Computed values

We ran HISS on Sn at the As position in GaAs (gallium arsenide) (net spin moment: 1 μB for charge 0, 0 μB for charge -1) (remark: from an extrapolated curve; such barriers missed their lab check, and real ones can be far lower) and found that its Marcus barrier for conduction-band electron capture by the 0 charge state is 1.91 eV, its classical barrier for hole capture at charge state -1 (configuration-coordinate diagram) is 0.05 eV and its hole capture barrier from Marcus theory (initial charge state -1) is 0.01 eV.